Calculated properties

Mg6Ga2N in Fm-3m, (111) surface, 19.8 Å film by LDA -> calculated energy band gap 0.00 eV
Pb3Sn2Se4Te in R3m, (11-20) surface, 6.5 Å film by r2SCAN+rVV10 -> calculated energy band gap 0.66 eV